r²SCAN gives a Si dangling bond (backed by three N) with B in place of the Si near the interface of SiO2 on Si3N4 (2.0 Å into the amorphous Si3N4 from interface 1) (remark: one site in one model; shallow levels aren't counted) a stable charge state q for any EF in the a-Si₃N₄ gap of 0.00 e.